Simulation summary

According to GGA-PBEsol, trigonal CoAu3Cu2Sn6 (space group P-3m1) has a lattice constant a of 4.166 Å, a lattice constant c of 15.93 Å, a density of 10.33 g/cm³ and a mean distance to the nearest neighbour of 2.633 Å. At the GGA-PBE level, rhombohedral HgCdSeTe (space group R3m) shows an energy of formation of -0.18 eV per atom. At the BLYP+D3 level, orthorhombic KGe3P3 (space group Pmc21) ((001) biaxial strain, ε = +2.4%) shows an energy relative to the unstrained cell of 4.816 meV/atom and a mean in-plane stress, positive in tension of 1.141 GPa. At the GLLB-SC level, SnSiO4 (space group Cmmm) (-0.5% biaxial strain in the (001) plane) shows a calculated band gap of 4.60 eV. According to PET-OMat-S (machine-learned potential), orthorhombic Co3Ni2Si10 (space group Immm) has an energy of formation of -0.44 eV per atom. According to r2SCAN meta-GGA, rhombohedral ScZnInO4 (space group R3m) ((11-20) biaxial strain, ε = +2.25%) has a mean electron mass of 0.28 electron masses. According to DFT-LDA, kagome LuMn6Sn6 (remark: doubtful: it includes the strain energy of another functional's geometry) has an energy of formation of -0.06 eV per atom. At the GGA-PBE level, Al5In3P2As2Sb4 (space group Cm) shows a volume of 28.3 Å³ per atom.